formula & symmetry & case & functional & remark & result \\
\hline
zinc silicon nitride & #160 & - & PBE+D3 & - & hole mass (harmonic mean over directions) 0.559 m_e; shear modulus (Hill average) 88.33 GPa; Young's modulus (Hill average) 225.6 GPa; elastic constant C11 310.8 GPa; elastic constant C12 107.2 GPa \\
AlB7N8 & #44 & at a pressure of 4 GPa & PBE+D3(BJ) & doubtful & hole mass (harmonic mean over directions) 1.292 m_e \\
ordered CdS0.6Se0.4 & #8 & - & r2SCAN & - & hole mass (harmonic mean over directions) 0.307 m_e \\
GaCuCl4 & #65 & at a pressure of 6 GPa & PBEsol & doubtful & hole mass (harmonic mean over directions) 1.885 m_e \\
Al3As2Sb & I-4m2 & -1.5% uniaxial strain along [001] & r2SCAN & - & hole mass (harmonic mean over directions) 0.243 m_e; energy relative to the unstrained cell 1.232 meV/atom; uniaxial stress, positive in tension -1.037 GPa \\
NaScW2O8 & I-4 & - & r2SCAN & doubtful & hole mass (harmonic mean over directions) 2.095 m_e \\
ordered AlAs0.75Sb0.25 & #160 & under biaxial strain of +2.4% in the (10-10) plane & PBE & - & hole mass (harmonic mean over directions) 0.241 m_e \\
BC2P & #17 & - & PBE & - & hole mass (harmonic mean over directions) 0.298 m_e; shear modulus (Hill average) 260.3 GPa; Young's modulus (Hill average) 580.1 GPa \\
zirconium orthogermanate & #115 & - & PBEsol & doubtful & hole mass (harmonic mean over directions) 1.542 m_e \\
Sb3AsSe3 & #160 & -2.4% uniaxial deformation along [1-100] & r2SCAN+rVV10 & doubtful & hole mass (harmonic mean over directions) 0.833 m_e \\
perovskite lanthanum lutetium oxide & - & - & PBE & doubtful & hole mass (harmonic mean over directions) 2.190 m_e \\
BePbF4 & Pnma & - & r2SCAN & doubtful & hole mass (harmonic mean over directions) 2.183 m_e \\
Al2LuLaO6 & #121 & uniaxial strain ∥ [001]: +3.6%, transverse dimensions constant & PBE & - & hole mass (harmonic mean over directions) 0.943 m_e; uniaxial stress, positive in tension 11.58 GPa \\
ZrS2 & P-3m1 & -1% biaxial strain in the (0001) plane & LDA & - & hole mass (harmonic mean over directions) 0.562 m_e \\
ordered W0.25Mo0.75O3 & #6 & under biaxial strain of +1.5% in the (001) plane & r2SCAN+rVV10 & - & hole mass (harmonic mean over directions) 1.808 m_e \\
WMoSSe3 & #156 & - & GFN1-xTB (tight binding) & doubtful: it relaxed to a cell whose proportions differ from the given one's by over 8% & hole mass (harmonic mean over directions) 0.705 m_e \\
Al2Mg2O5 & #2 & - & r2SCAN & doubtful & hole mass (harmonic mean over directions) 2.304 m_e \\
Al6GaN7 & #160 & at a pressure of 5 GPa & r2SCAN & - & hole mass (harmonic mean over directions) 0.734 m_e \\
TiBiLa2O6 & R3 & - & PBE & doubtful & hole mass (harmonic mean over directions) 3.094 m_e \\
Zr3Si3N8 & #146 & - & LDA & - & hole mass (harmonic mean over directions) 1.419 m_e \\
Al3Ga2InP6 & #8 & - & PBEsol+D3 & - & hole mass (harmonic mean over directions) 0.285 m_e \\
InAlGaAs3 & Cm & - & PBE & doubtful: the gap is so narrow that the bands may be inverted & hole mass (harmonic mean over directions) 0.077 m_e \\
LaYSiGeO7 & #1 & biaxially strained by +3.6% in the (010) plane, cell otherwise fixed & PBEsol & doubtful & hole mass (harmonic mean over directions) 2.661 m_e \\
ScInF6 & #164 & keeping the YScF6 lattice & PBE & doubtful & hole mass (harmonic mean over directions) 5.091 m_e \\
ordered Ga0.75Al0.25P & #38 & biaxially strained by +2% in the (001) plane, cell otherwise fixed & PW91 & - & hole mass (harmonic mean over directions) 0.204 m_e; energy relative to the unstrained cell 9.282 meV/atom; mean in-plane stress, positive in tension 3.375 GPa \\
half-Heusler CoZrSb & - & keeping the ZrCoBi lattice & PBEsol & - & hole mass (harmonic mean over directions) 1.279 m_e; largest spin moment on one atom 0.000 μB \\
ordered Cd0.5Zn0.5S & #156 & - & mBJ & - & hole mass (harmonic mean over directions) 0.849 m_e \\
zinc-blende hafnium(IV) carbide & - & at a pressure of 12 GPa & PBEsol & doubtful: the gap is so narrow that the bands may be inverted & hole mass (harmonic mean over directions) 1.610 m_e \\
GeSi2 & P-3m1 & +2% biaxial strain in the (0001) plane & GFN1-xTB (tight binding) & - & hole mass (harmonic mean over directions) 0.326 m_e; energy relative to the unstrained cell 8.912 meV/atom; mean in-plane stress, positive in tension 3.027 GPa \\
ordered In0.5Ga0.5Se & - & atomically thin sheet & GLLB-SC & - & hole mass (harmonic mean over directions) 3.414 m_e \\
SrHgAsBr & Pmm2 & - & PBE & - & hole mass (harmonic mean over directions) 0.829 m_e; shear modulus (Hill average) 9.50 GPa; Young's modulus (Hill average) 24.47 GPa; Poisson's ratio (Hill average) 0.288; longitudinal speed of sound in a polycrystal 2.385 km/s \\
ScYH6O6 & #174 & - & LAK & - & hole mass (harmonic mean over directions) 1.140 m_e \\